Crystal & Symmetry & Method & Result \\
\hline
RbK₃In₂I₆ & C2/m & r2SCAN+rVV10 & number of electrons in occupied 4p states per Rb atom 6.0; centre of gravity of the occupied Rb 4p states with respect to the top of the valence band -10.37 eV; number of electrons in occupied 3p states per K atom 6.0; centre of gravity of the occupied K 3p states with respect to the top of the valence band -13.31 eV; number of electrons in occupied 5s states per In atom 2.0; centre of gravity of the occupied In 5s states with respect to the top of the valence band -2.55 eV \\
Ag3Co(NH3)2(CN)6 & C2/c & r2SCAN+rVV10 & number of electrons in occupied 2p states per N atom 3.9; centre of gravity of the occupied N 2p states with respect to the top of the valence band -4.56 eV; number of electrons in occupied 1s states per H atom 0.4; centre of gravity of the occupied H 1s states with respect to the top of the valence band -7.36 eV \\
CsZnBP$_{2}$O$_{8}$ & P$\bar{1}$, triclinic & r2SCAN & number of electrons in occupied 5p states per Cs atom 6.0; centre of gravity of the occupied Cs 5p states with respect to the top of the valence band -5.64 eV; number of electrons in occupied 3d states per Zn atom 9.9; centre of gravity of the occupied Zn 3d states with respect to the top of the valence band -3.51 eV; number of electrons in occupied 2p states per B atom 1.1; centre of gravity of the occupied B 2p states with respect to the top of the valence band -6.75 eV \\
C8H7N3O4 & P-1 & r2SCAN+rVV10 & number of electrons in occupied 2p states per N atom 3.4; centre of gravity of the occupied N 2p states with respect to the top of the valence band -5.61 eV \\
Sc$_{12}$Ni$_{5}$Sb & Immm, orthorhombic & r2SCAN & number of electrons in occupied 3d states per Sc atom 1.9; band center ε_3d − E$_{F}$ of occupied Sc states -1.52 eV; number of electrons in occupied 3d states per Ni atom 8.9; band center ε_3d − E$_{F}$ of occupied Ni states -2.32 eV; number of electrons in occupied 5s states per Sb atom 1.6; band center ε_5s − E$_{F}$ of occupied Sb states -10.29 eV \\
AlSnS$_{2}$ & R$\bar{3}$m, rhombohedral & r2SCAN & number of electrons in occupied 3p states per Al atom 1.7; number of electrons in occupied 5s states per Sn atom 1.7; band center ε_5s − E$_{F}$ of occupied Sn states -6.34 eV; number of electrons in occupied 5p states per Sn atom 2.0; band center ε_5p − E$_{F}$ of occupied Sn states -3.07 eV; number of electrons in occupied 3p states per S atom 4.7 \\
InSn$_{5}$Se$_{6}$ & C2/m, monoclinic & r2SCAN+rVV10 & number of electrons in occupied 5s states per In atom 1.5; band center ε_5s − E$_{F}$ of occupied In states -4.23 eV; number of electrons in occupied 5p states per In atom 1.4; number of electrons in occupied 5s states per Sn atom 1.9; band center ε_5s − E$_{F}$ of occupied Sn states -6.24 eV; number of electrons in occupied 5p states per Sn atom 1.8 \\
C$_{6}$H$_{12}$N$_{2}$O$_{8}$S$_{2}$ & P$\bar{1}$, triclinic & r2SCAN+rVV10 & number of electrons in occupied 2p states per C atom 2.8; centre of gravity of the occupied C 2p states with respect to the top of the valence band -4.10 eV; number of electrons in occupied 1s states per H atom 0.5; centre of gravity of the occupied H 1s states with respect to the top of the valence band -6.65 eV; number of electrons in occupied 2p states per O atom 4.9; centre of gravity of the occupied O 2p states with respect to the top of the valence band -3.24 eV \\
LaCu$_{2}$As$_{2}$O$_{4}$Se$_{2}$ & C2/m, monoclinic & r2SCAN & number of electrons in occupied 4s states per As atom 1.4; band center ε_4s − E$_{F}$ of occupied As states -8.15 eV; number of electrons in occupied 4p states per As atom 1.8; band center ε_4p − E$_{F}$ of occupied As states -4.50 eV; number of electrons in occupied 2p states per O atom 4.8; band center ε_2p − E$_{F}$ of occupied O states -3.70 eV \\
FeCoIrAl & F-43m & r2SCAN & number of electrons in occupied 3p states per Al atom 2.6; band center ε_3p − E$_{F}$ of occupied Al states -4.36 eV \\
MnPd$_{14}$Ge & Amm2, orthorhombic & r2SCAN & number of electrons in occupied 3d states per Mn atom 5.4; band center ε_3d − E$_{F}$ of occupied Mn states -2.98 eV; number of electrons in occupied 4d states per Pd atom 9.3; band center ε_4d − E$_{F}$ of occupied Pd states -2.54 eV; number of electrons in occupied 4s states per Ge atom 1.4; band center ε_4s − E$_{F}$ of occupied Ge states -9.20 eV \\
Y$_{4}$RhTe$_{2}$S & P2/m, monoclinic & r2SCAN+rVV10 & number of electrons in occupied 4d states per Y atom 2.0; band center ε_4d − E$_{F}$ of occupied Y states -2.92 eV; number of electrons in occupied 4d states per Rh atom 8.4; band center ε_4d − E$_{F}$ of occupied Rh states -2.58 eV; number of electrons in occupied 5s states per Te atom 1.7; band center ε_5s − E$_{F}$ of occupied Te states -12.23 eV \\
Nb$_{2}$WSi$_{6}$ & C222, orthorhombic & r2SCAN & number of electrons in occupied 4d states per Nb atom 4.7; band center ε_4d − E$_{F}$ of occupied Nb states -3.05 eV; number of electrons in occupied 5d states per W atom 5.3; band center ε_5d − E$_{F}$ of occupied W states -3.26 eV; number of electrons in occupied 3p states per Si atom 2.7; band center ε_3p − E$_{F}$ of occupied Si states -4.64 eV \\
Ag$_{5}$AuSn & C2/c, monoclinic & r2SCAN & number of electrons in occupied 4d states per Ag atom 9.9; band center ε_4d − E$_{F}$ of occupied Ag states -4.89 eV; number of electrons in occupied 5d states per Au atom 9.8; band center ε_5d − E$_{F}$ of occupied Au states -4.15 eV; number of electrons in occupied 5s states per Sn atom 1.7; band center ε_5s − E$_{F}$ of occupied Sn states -7.34 eV \\
FrLiAm2O4 & Cmcm & r2SCAN & number of electrons in occupied 6d states per Am atom 1.3; band center ε_6d − E$_{F}$ of occupied Am states -4.27 eV; number of electrons in occupied 5f states per Am atom 6.3; band center ε_5f − E$_{F}$ of occupied Am states -1.00 eV; number of electrons in occupied 2p states per O atom 4.9; band center ε_2p − E$_{F}$ of occupied O states -3.77 eV \\
CsDyZnS$_{3}$ & Cmcm, orthorhombic & r2SCAN+rVV10 & number of electrons in occupied 5p states per Cs atom 6.0; centre of gravity of the occupied Cs 5p states with respect to the top of the valence band -7.51 eV; number of electrons in occupied 5d states per Dy atom 1.9; number of electrons in occupied 3d states per Zn atom 10; centre of gravity of the occupied Zn 3d states with respect to the top of the valence band -6.09 eV; number of electrons in occupied 3p states per S atom 5.0 \\
C$_{12}$H$_{13}$ClN$_{2}$OS & P$\bar{1}$, triclinic & r2SCAN+rVV10 & number of electrons in occupied 2p states per C atom 2.8; centre of gravity of the occupied C 2p states with respect to the top of the valence band -5.11 eV; number of electrons in occupied 1s states per H atom 0.7; centre of gravity of the occupied H 1s states with respect to the top of the valence band -5.63 eV; number of electrons in occupied 2p states per O atom 4.6; centre of gravity of the occupied O 2p states with respect to the top of the valence band -3.43 eV \\
C$_{12}$H$_{12}$CdI$_{2}$N$_{2}$ & C2/c, monoclinic & r2SCAN+rVV10 & number of electrons in occupied 2p states per N atom 3.5; centre of gravity of the occupied N 2p states with respect to the top of the valence band -4.37 eV; number of electrons in occupied 1s states per H atom 0.7; centre of gravity of the occupied H 1s states with respect to the top of the valence band -5.54 eV; number of electrons in occupied 4d states per Cd atom 10; centre of gravity of the occupied Cd 4d states with respect to the top of the valence band -7.07 eV \\
Ba$_{2}$Fe(BO$_{3}$)$_{2}$ & P$\bar{1}$, triclinic & r2SCAN+U & number of electrons in occupied 5p states per Ba atom 5.9; centre of gravity of the occupied Ba 5p states with respect to the top of the valence band -11.96 eV; number of electrons in occupied 3d states per Fe atom 6.2; centre of gravity of the occupied Fe 3d states with respect to the top of the valence band -3.38 eV; number of electrons in occupied 2p states per B atom 1.0; centre of gravity of the occupied B 2p states with respect to the top of the valence band -5.52 eV \\
NaEuP$_{4}$O$_{12}$ & P2$_{1}$/c, monoclinic & r2SCAN & number of electrons in occupied 2p states per O atom 5.0; centre of gravity of the occupied O 2p states with respect to the top of the valence band -2.71 eV \\
AgAu$_{6}$ & R$\bar{3}$, rhombohedral & r2SCAN & number of electrons in occupied 4d states per Ag atom 9.9; band center ε_4d − E$_{F}$ of occupied Ag states -4.56 eV; number of electrons in occupied 5d states per Au atom 9.8; band center ε_5d − E$_{F}$ of occupied Au states -4.26 eV \\
Cd$_{2}$SbAt & I$\bar{4}$2d, tetragonal & r2SCAN+rVV10 & number of electrons in occupied 4d states per Cd atom 10; centre of gravity of the occupied Cd 4d states with respect to the top of the valence band -8.37 eV; number of electrons in occupied 5s states per Sb atom 1.8; centre of gravity of the occupied Sb 5s states with respect to the top of the valence band -8.57 eV; number of electrons in occupied 5p states per Sb atom 4.5; centre of gravity of the occupied Sb 5p states with respect to the top of the valence band -1.38 eV \\
ErNiSi$_{3}$ & Cmmm, orthorhombic & r2SCAN & number of electrons in occupied 5d states per Er atom 2.4; band center ε_5d − E$_{F}$ of occupied Er states -3.11 eV; number of electrons in occupied 3d states per Ni atom 8.9; band center ε_3d − E$_{F}$ of occupied Ni states -2.96 eV; number of electrons in occupied 3p states per Si atom 2.9; band center ε_3p − E$_{F}$ of occupied Si states -3.98 eV \\
FePd$_{3}$As$_{2}$ & C2/m, monoclinic & r2SCAN & number of electrons in occupied 3d states per Fe atom 6.8; band center ε_3d − E$_{F}$ of occupied Fe states -2.38 eV; number of electrons in occupied 4d states per Pd atom 9.2; band center ε_4d − E$_{F}$ of occupied Pd states -3.13 eV; number of electrons in occupied 4s states per As atom 1.6; band center ε_4s − E$_{F}$ of occupied As states -12.00 eV \\